DFT results

## (0 0 1)-oriented SrPdSi surface (P213), 9.7 Å thick film
LDA results
remark: doubtful: it includes the strain energy of another functional's geometry
surface energy γ: 1.26 J m⁻²

## (0 1 0)-oriented MgCdS2 surface (Pmc21), 21.1 Å thick film
PET-OMAD-S (machine-learned potential) results
surface energy γ: 0.41 J m⁻²

## (10-10)-oriented MgHfSn2 surface (R-3m), 8.6 Å thick film
r2SCAN results
surface energy γ: 0.87 J m⁻²

## (11-20)-oriented BaPt3 surface (R-3m), 9.1 Å thick film
HSEsol+SOC results
remark: doubtful: it includes the strain energy of another functional's geometry
surface energy γ: 1.44 J m⁻²

## AgSn5 (Cmmm), (010) surface, 22.0 Å film
LDA results
remark: doubtful: it includes the strain energy of another functional's geometry
surface energy γ: 0.59 J m⁻²

## Li2Ba2SbBi (P-6m2), (11-20) surface, 7.4 Å film
r2SCAN results
surface energy γ: 0.71 J m⁻²

## (0 1 0)-oriented Sc4CP2 surface (Pbam), 15.5 Å thick film
MACE-MPA-0 (machine-learned potential) results
surface energy γ: 1.55 J m⁻²

## (1 0 0)-oriented In4PAs3 surface (Pmn21), 8.5 Å thick film
PET-MAD-S 1.6 (machine-learned potential) results
surface energy γ: 0.60 J m⁻²

## (10-10)-oriented V2ZnN surface (P63/mmc), 9.9 Å thick film
PBEsol results
surface energy γ: 2.71 J m⁻²

## (1 0 0)-oriented RuCo2Ni2 surface (C2/m), 10.8 Å thick film
r2SCAN results
remark: doubtful: it includes the strain energy of another functional's geometry
surface energy γ: 2.48 J m⁻²

## (1 1 0)-oriented MgPdAuZn surface (F-43m), 13.3 Å thick film
r2SCAN+SOC results
surface energy γ: 1.09 J m⁻²

## (11-20)-oriented SrMgNiGa surface (R3m), 4.2 Å thick film
PBEsol results
surface energy γ: 0.89 J m⁻²